DFT results

| crystal | system | method | remark | result |
|---|---|---|---|---|
| elementary step C$_2$H$_5$* + * → CH$_3$* + CH$_2$* on Mo(111) | - | harmonic transition-state theory on r2SCAN+rVV10//rev-vdW-DF2 | the same calculation in rev-vdW-DF2 missed its lab check on barriers | log10 of the forward rate constant in s⁻¹ (200 °C) 1.3; log10 of the forward rate constant in s⁻¹ (300 °C) 3.4; log10 of the forward rate constant in s⁻¹ (400 °C) 4.8; log10 of the backward rate constant in s⁻¹ (300 °C, per site at unit coverages) 1.1 |
| the reaction Ir(EtCp)(cod)* → Ir(cyclo[C(CHCH3)CHCHCHCH])(cod)* + H* on Ir(211) | cod: 1,5-cyclooctadiene | harmonic transition-state theory on rev-vdW-DF2 | this method missed its lab check on barriers | log10 of the forward rate constant in s⁻¹ (200 °C) 6.5; log10 of the forward rate constant in s⁻¹ (300 °C) 7.7; log10 of the forward rate constant in s⁻¹ (400 °C) 8.6; log10 of the backward rate constant in s⁻¹ (300 °C, per site at unit coverages) -2.2; log10 of the reaction probability per collision from the gas (300 °C) 0.0 |